Computed values

Formula	Space group	System	experimental value	Theory	Remark	Result
arsenic(III) selenide (As₂Se₃)	C2/m	B_As center (6-fold site), 1 in 12	undoped As2Se3 (amorphous): optical gap = 1.76 eV (Tauc plot)	r²SCAN+rVV10	-	calculated widest gap near the Fermi level 0.864 eV; calculated gap between filled and empty levels 0.864 eV
TlGeSbBr₆	P312	-	-	HSE06	-	calculated widest gap near the Fermi level 2.668 eV; calculated gap between filled and empty levels 2.668 eV
α-sodium aluminium hydride	-	Al_Na× center, 60-atom cell	-	DD-RSH-CAM	-	calculated widest gap near the Fermi level 4.474 eV; calculated gap between filled and empty levels 4.474 eV
Ga₅In₃N₈	Cm	Zn_In center (site 2 of 3), 1 in 6	-	HSE06	-	calculated widest gap near the Fermi level 1.831 eV; calculated gap between filled and empty levels 0.000 eV
MgZrTiO5	Cm	-	-	PBEsol	-	calculated widest gap near the Fermi level 3.003 eV; calculated gap between filled and empty levels 3.003 eV
Ca₂BN₂F	Pnma	Si_B center, 1 in 8	-	HSE06	-	calculated widest gap near the Fermi level 1.970 eV; calculated gap between filled and empty levels 1.970 eV; net spin moment of the cell 1 μB; largest spin moment on one atom 0.145 μB
SbTeBr	C2/m	V_Te× center, 36-atom cell	-	r²SCAN+D3(BJ)	-	calculated widest gap near the Fermi level 1.044 eV; calculated gap between filled and empty levels 1.044 eV
spinel cadmium indium oxide	-	Zn_In center, 1 in 16	-	PBEsol	-	calculated widest gap near the Fermi level 0.754 eV; calculated gap between filled and empty levels 0.000 eV
V₂MnBaLi₂O₈	P3̄	-	-	HSE06	-	calculated widest gap near the Fermi level 3.382 eV; calculated gap between filled and empty levels 3.382 eV; largest spin moment on one atom 4.381 μB
CsNa2TaS4	I-42m	Ca substituting for Na, 1 in 8	-	r2SCAN	-	calculated widest gap near the Fermi level 3.026 eV; calculated gap between filled and empty levels 0.000 eV
Ti₂Hf₃S₄Se₆	-	Nb_Ti center (next to 1 S and 5 Se) in a sheet, 1 in 4	-	HSE06	-	calculated widest gap near the Fermi level 0.378 eV; calculated gap between filled and empty levels 0.000 eV
MoW₂S₆	P1	Cl_S center (site 5 of 6), 1 in 24	-	HSE06+D3(BJ)	doubtful	calculated widest gap near the Fermi level 0.855 eV